Q: What does DFT (PBEsol) give for a (010)-oriented surface of AsGaInN [Cm, no. 8] (5.5 Å thin film)?
A: The surface energy γ is 0.49 J m-2.

Task: estimate the HSE06 hybrid DFT result for a (100)-oriented surface of Ba2MgP2 [Cmc21, no. 36] (6.6 Å thin film).
Answer: surface energy γ 0.89 J m-2